cubic diamond (carbon), N–Be defect pair (NC–BeC), charge +1, spin 1, about C3v symmetry, nucleus: C with 4 C at 1.51 to 1.55 Å, 1.51 Å from the atom with the most spin, mean of 6 alike by hybrid DFT (HSE06) => isotropic HFCC for ¹³C -1.42 MHz, b(¹³C) (where A∥ = a + 2b) 2.09 MHz, Voronoi atomic spin population ρ 0.026 electrons, p-orbital spin population in the atom's PAW sphere 0.017 electrons
4H-silicon carbide, C–B defect pair (CSi–BSi), 4H polytype, charge 0, spin 1/2, on the quasi-cubic site of Si and the quasi-cubic site of Si, about C1 symmetry, nucleus: C with 4 Si at 1.88 to 1.90 Å, 2.94 Å from the atom with the most spin by DD-PBE0 on HSE06 geometries => isotropic HFCC for ¹³C 13.2 MHz, b(¹³C) (where A∥ = a + 2b) 5.15 MHz, Voronoi atomic spin population ρ 0.045 electrons